First-principles data

- FeTi3Te6 [R-3]: DFT-r2SCAN formation energy -0.60 eV/atom
- AuScTe2 [R-3m]: DFT-HSE06 (remark: doubtful: the cell is unstable against strain in DFT) elastic constant C11 95.61 GPa, elastic constant C12 47.83 GPa, elastic constant C13 50.49 GPa, elastic constant C33 83.90 GPa, elastic constant C44 -40.13 GPa
- Zr2Ca2N5 [P4/mmm], in the Ba2Zr2N5 lattice: SG4 bulk modulus 66 GPa
- Sn2Mo15Se19 [R-3c], (0001)-plane biaxial strain: -1%: DFT-r2SCAN lattice constant a 9.661 Å, lattice constant c 59.22 Å, density 6.613 g/cm³, mean distance to the nearest neighbour 2.572 Å, shortest distance from Se to its first shell of neighbours 2.529 Å, longest distance from Se to its first shell of neighbours 2.779 Å
- MnZr3Sc3Sb2 [P-62m]: DFT-PBEsol density of states within about 0.2 eV of the Fermi level 1.212 states/eV per atom, spin polarisation near the Fermi level 10.21 %, largest spin moment on one atom 0.801 μB
- CuZn7 [Fmmm], (010)-plane biaxial strain: -1.5%: DFT-HSE06 calculated band gap 0.00 eV
- CuAu [Pm-3m], (001)-plane biaxial strain: +1.2%: DFT-r2SCAN density 14.90 g/cm³, mean distance to the nearest neighbour 2.662 Å, shortest distance from Au to its first shell of neighbours 2.662 Å, longest distance from Au to its first shell of neighbours 2.662 Å, strain normal to the (001) plane -2.419 % [experiment: unstrained CuAu (tetra-auricupride, P4/mmm): density = 15.03 g/cm³]
- NbLaB4 [P6/mmm]: DFT (LDA) formation energy -0.65 eV/atom
- AlNiCo7Ta3 [P3m1]: PET-OMat-S (machine-learned potential) elastic constant C44 47.68 GPa, Poisson's ratio (Hill average) 0.337, longitudinal speed of sound in a polycrystal 5.191 km/s, transverse speed of sound in a polycrystal 2.577 km/s, elastic Debye temperature 371.3 K
- CrMo2NbN2 [P4mm], (001)-plane biaxial strain: +2%: SevenNet-0 (machine-learned potential) volume 12.2 Å³/atom
- RuSr2BaSb2O6 [P3m1]: DFT-HSE06 calculated band gap 0.00 eV
- C8H2F4Se4 [C2/m], at 4.5 GPa: DFT (LDA) (remark: doubtful) hole mass (harmonic mean over directions) 1.131 m_e